First-principles data

Within r²SCAN, Li4PH(001) (I41/a) (15.1 Å film) is found to have an E_vac − E_VBM of 3.5 eV.

ordered Ta1.5Nb1.5S2O2 (Pm) was studied in PBEsol, where its mean atomic volume equals 16 Å³/atom.

Within EAM (force field), the (111) surface of Fe (Fm-3m) (11.8 Å film) is found to have a surface energy per unit area of 2.2 J/m². Experimentally, Fe (δ, Im-3m) has a mean surface energy of 2.22 J/m² (high temperature, printed temperature unit doubtful).

Substitutional Hg on the Ga site (site 3 of 4) in ordered In0.2Ga0.8Sb (Cm) (1 in 12) was studied in PET-MAD-S 1.6 (machine-learned potential), where its ΔE_sub equals 0.8 eV.